Calculated properties

r²SCAN+U and HSE06 gives TaMoO₄ (space group I4₁md, No. 109) a frequency of the most intense IR-active phonon of 666 cm-1, an intensity of the strongest infrared line of 2913 km/mol, a total infrared absorption intensity of 9185 km/mol and a frequency of the highest polar LO mode of 819 cm-1.
DFT (r2SCAN) gives SrMg3(CO3)4 (space group R32) a frequency of the most intense IR-active phonon of 1429 cm-1, an intensity of the strongest infrared line of 6242 km/mol, a total infrared absorption intensity of 14325 km/mol and a frequency of the highest polar LO mode of 1627 cm-1.
r²SCAN+U and HSE06 predicts that Ca₂MnO₃ (space group P3̄m1, No. 164) has a frequency of the most intense IR-active phonon of 276 cm-1, an intensity of the strongest infrared line of 1957 km/mol, a total infrared absorption intensity of 4159 km/mol and a frequency of the highest polar LO mode of 583 cm-1.
DFT (r2SCAN) predicts that SrBi₆O₄(PO₄)₄ (space group P1̄, No. 2) has a frequency of the most intense IR-active phonon of 980 cm-1, an intensity of the strongest infrared line of 4854 km/mol, a total infrared absorption intensity of 30882 km/mol and a frequency of the highest polar LO mode of 1116 cm-1.
r²SCAN+U and HSE06 gives norrishite (KLiMn₂Si₄O₁₂) a frequency of the most intense IR-active phonon of 961 cm-1, an intensity of the strongest infrared line of 2518 km/mol, a total infrared absorption intensity of 13181 km/mol and a frequency of the highest polar LO mode of 1124 cm-1.
DFT (r2SCAN) predicts that Na(C₂H₅O₂N)(NO₃) (space group Cc, No. 9) has a frequency of the most intense IR-active phonon of 2957 cm-1, an intensity of the strongest infrared line of 1745 km/mol, a total infrared absorption intensity of 8233 km/mol and a frequency of the highest polar LO mode of 3428 cm-1.
DFT (r2SCAN) predicts that MgSe₂O₅ (space group Pbcn, No. 60) has a frequency of the most intense IR-active phonon of 749 cm-1, an intensity of the strongest infrared line of 782 km/mol, a total infrared absorption intensity of 5055 km/mol and a frequency of the highest polar LO mode of 911 cm-1.
DFT (r2SCAN) predicts that Sr2Ta2O7 (space group C2/m) has a frequency of the most intense IR-active phonon of 726 cm-1, an intensity of the strongest infrared line of 2236 km/mol, a total infrared absorption intensity of 9245 km/mol and a frequency of the highest polar LO mode of 918 cm-1.
r²SCAN+U and HSE06 predicts that BaVSi₂O₇ (space group I4/m, No. 87) has a frequency of the most intense IR-active phonon of 930 cm-1, an intensity of the strongest infrared line of 2119 km/mol, a total infrared absorption intensity of 8734 km/mol and a frequency of the highest polar LO mode of 1179 cm-1.
r²SCAN+rVV10 and r²SCAN gives Ba₂TeSe₂ (space group I4/mmm, No. 139) a frequency of the most intense IR-active phonon of 116 cm-1, an intensity of the strongest infrared line of 660 km/mol, a total infrared absorption intensity of 1223 km/mol and a frequency of the highest polar LO mode of 190 cm-1.
r²SCAN+rVV10 and r²SCAN gives AgC₆F₅ (space group Cmcm, No. 63) a frequency of the most intense IR-active phonon of 1440 cm-1, an intensity of the strongest infrared line of 974 km/mol, a total infrared absorption intensity of 2815 km/mol and a frequency of the highest polar LO mode of 1642 cm-1.
r²SCAN+U and HSE06 predicts that MgMo₂O₅ (space group Cmcm, No. 63) has a frequency of the most intense IR-active phonon of 527 cm-1, an intensity of the strongest infrared line of 2642 km/mol, a total infrared absorption intensity of 8519 km/mol and a frequency of the highest polar LO mode of 837 cm-1.